DFT results

compound & system & theory & bond distance R(Au–Br) [Å] & shortest Au–O(water) distance [Å] & largest Au–O$_w$ bond distance [Å] \\
\hline
aqueous [AuBr(H2O)3]²⁺ & square planar, singlet & B3LYP-D4/C-PCM with no outer waters & 2.414 & 2.020 & 2.099 \\